First-principles data

Compound & Symmetry & Theory & Remark & Computed E_gap [eV] \\
\hline
TiSnPt2Se8 & P2/m & rMS-RPBEl & - & 0.15 \\
intermetallic Mn3Ni2 & P4/mmm & DFT-PBEsol & doubtful & 0.00 \\
CN2NbRu2 & Amm2 & DFT-HSE06 & - & 0.00 \\
intermetallic WRu3 & P4/mmm & DFT-HSE06 & - & 0.00 \\